DFT results

GGA-PBEsol gives phosphorus replacing oxygen (P_O) (site 2 of 3) in orthorhombic RhIr3O8 (No. 65) (1 in every 16 substituted) a lattice constant a of 6.314 Å, a lattice constant b of 6.565 Å, a lattice constant c of 6.358 Å, a mean distance from the doped site to its 3 nearest neighbours of 2.121 Å and a change in volume per atom of 4.328 %.